PBEsol gives Ba2 Bi1 O6 Ta1 (Amm2) a formation energy of -2.53 eV/atom. rMS-RPBEl predicts that alpha-cristobalite SiO2 (P4_12_12) ([001], [110] shear strain component = +1.5%) has a hole mass (harmonic mean over directions) of 1.661 m_e, an energy relative to the unstrained cell of 0.822 meV/atom and a shear stress of 1.159 GPa. rev-vdW-DF2 predicts that Hf1 S4 Se2 Sn3 Te2 (Cm) (-1.6% biaxial strain parallel to (001)) has a volume of 25.9 Å³/atom. r²SCAN predicts that Ba1 Bi1 K1 (P-62m) has an electron effective mass of 0.13 m_e. PBEsol gives Al4 Ca1 Sc1 (Pmma) a density of states within about 0.4 eV of the Fermi level of 0.526 states/eV per atom. MS2 predicts that Al1 In1 Mg1 Te4 (I-4) (remark: doubtful: it includes the strain energy of another functional's geometry) has a formation energy of -0.57 eV/atom. PET-OMat-S (machine-learned potential) predicts that Au3Cd (I4/mmm) (-2% uniaxial strain along [110]) has an energy relative to the unstrained cell of 1.548 meV/atom and a uniaxial stress, positive in tension of -1.427 GPa. r2SCAN+rVV10 gives Mo1 Se6 Te2 W3 (Pmm2) (remark: doubtful) an electron effective mass of 0.59 m_e. r2SCANh predicts that N2 Te1 Zr2 (Immm) (+3% biaxial strain parallel to (001)) has a calculated smallest direct gap of 1.266 eV and a median energy of the optical transitions of 4.776 eV. SCAN predicts that Cr1 O12 W3 (I4mm) (remark: doubtful) has an extinction coefficient at 589 nm of 0.961. PET-OMat-S (machine-learned potential) predicts that Mg2 Mn1 Sc2 (I4/mmm) has a formation energy of -0.04 eV/atom. rVV10 gives C2HBr5 (Pnma) (under 1.5 GPa) a hole mass (harmonic mean over directions) of 1.848 m_e. HSE06 predicts that Ag1 Bi2 In2 La1 (P-3m1) (constrained to the AgLi2LaBi2 lattice) has a calculated band gap of 0.00 eV. r²SCAN predicts that Cd2 Mn2 S1 Se3 (P1) (+2.4% strain along the [001] axis, no transverse cell relaxation) has a magnetic moment of 0.00 μB/atom. AM05 predicts that Cd1 Ni2 Ta1 (P4/mmm) has a formation energy of -0.14 eV/atom. PET-OMAD-S (machine-learned potential) predicts that Ge4 Mo1 Nb4 Ta1 Zr2 (I4mm) has a formation energy of -0.47 eV/atom.